First-principles data

1. dissociation of BFCl2 into BCl2 and F in the gas phase: PBE0-D3(BJ)//ωB97X-D3(BJ) (remark: not checked against measurements) D_0 6.91 eV
2. InGaZnO4 (amorphous, low density, 4.75 g/cm³), O atom (neighbours Ga at 1.84 Å (which has 4 O), Zn at 1.94 Å (4 O), In at 2.12 Å (5 O)), quenched sample no. 8, free of defects: LAK ΔSCF on r2SCAN geometries (remark: not checked against measurements; a learned potential made the glass) O 1s BE shift vs. mean O BE of the defect-free film -0.19 eV
3. gas-phase reaction SiPh(OMe)3 + NH3 → Si(NH2)(OMe)3 + C6H6: transition-state theory on ωB97M-V//PBE0-D3(BJ) (remark: not checked against measurements; the barrier from the reactants' complex may be much higher) log10 of the pseudo-first-order rate constant in s⁻¹ at 100 Pa of co-reactant and 200 °C -19.2, log10 of the pseudo-first-order rate constant in s⁻¹ at 100 Pa of co-reactant and 300 °C -15.5, log10 of the pseudo-first-order rate constant in s⁻¹ at 100 Pa of co-reactant and 400 °C -12.9
4. CuAl2 (space group I4/mcm), free-standing 1.13 nm thick (110) film, 11 atomic layers, both faces Al-terminated and cut 0.77 Å above the next Cu layer, 300 K, current along [001]: r2SCAN (remark: not checked against measurements) Sharvin conductance per unit width with E_F shifted by -0.2 eV 14.3 G₀/nm, Sharvin conductance per unit width with E_F shifted by -0.1 eV 13.7 G₀/nm, Sharvin conductance per unit width with E_F shifted by +0.1 eV 13.8 G₀/nm, Sharvin conductance per unit width with E_F shifted by +0.2 eV 14.8 G₀/nm